TiV$_2$Ir (space group Ama2, orthorhombic) / HSE / calculated band gap: 0.00 eV
(11$\bar{2}$0)-oriented Y$_3$PdAg$_2$ surface (space group P$\bar{3}$m1, trigonal), 5.0 Å thin film / r²SCAN / work function: 3.12 eV
(11$\bar{2}$0)-oriented La$_2$RhAs$_2$ surface (space group P6$_3$/mmc, hexagonal), 8.5 Å thin film / HSE / density of states within about 0.2 eV of the Fermi level: 0.507 states/eV per atom
Ga$_3$Fe$_5$N (space group I4mm, tetragonal) / GGA-PBEsol / volume: 10.9 Å³ per atom
Sc$_3$BiC (space group R$\bar{3}$m, rhombohedral) / HSEsol / volume: 18.4 Å³ per atom
Hf$_{10}$Ga$_6$N (space group P$\bar{3}$1m, trigonal) / BEEF-vdW / density of states within about 0.4 eV of the Fermi level: 0.671 states/eV per atom
In7Te10 (space group R32), Cu substituting for Te (site 4 of 5), 1 in 20 / HSE (remark: doubtful: it includes the strain energy of another functional's geometry) / substitution energy: 3.05 eV
MgIr$_4$, slab model of the (110) surface, parent-cubic {210} orientation, with a thickness of about 13 Å / GGA-PBEsol / density of states within about 0.2 eV of the Fermi level: 0.838 states/eV per atom
(100)-oriented MgCdZn$_2$O$_4$ surface (space group I$\bar{4}$m2, tetragonal), 4.4 Å thin film / HSEsol / electron affinity: 3.40 eV
(110)-oriented Hf$_2$FeCu surface (space group Fm$\bar{3}$m, cubic), 4.5 Å thin film / HSE (remark: doubtful: it includes the strain energy of another functional's geometry) / surface energy: 1.87 J/m²
LiAuP$_2$ (space group C2/m, monoclinic) / LDA (remark: doubtful: it includes the strain energy of another functional's geometry) / formation energy: -0.25 eV per atom
W$_4$MoGe$_5$Si$_5$ (space group Cm, monoclinic) / PBEsol+DMFT / largest lasting moment of a d shell in the paramagnet: 0.027 μB / largest instantaneous moment of a d shell: 1.685 μB
Ga$_2$SiS (space group I$\bar{4}$2d, tetragonal) / HSE (remark: doubtful: two programs disagree under PBEsol) / volume: 21.7 Å³ per atom
(10$\bar{1}$0)-oriented Zr$_3$Ir$_2$RhAl$_3$ surface (space group P$\bar{6}$2m, hexagonal), 6.1 Å thin film / r²SCAN / density of states within about 0.2 eV of the Fermi level: 0.708 states/eV per atom
La$_6$As$_3$TeSe$_2$ (space group P$\bar{1}$, triclinic), S$_{Se}$ center, substitution level 1/6 / r²SCAN / density of states within about 0.4 eV of the Fermi level: 0.408 states/eV per atom
BaNb$_7$O$_9$ (space group P4/mmm, tetragonal), Bi$_{Nb}$ center (site 3 of 3), substitution level 1/14 / r²SCAN / lattice constant a: 4.225 Å / lattice constant c: 12.57 Å / mean distance from the doped site to its 4 nearest neighbours: 2.365 Å / change in volume per atom: 2.146 %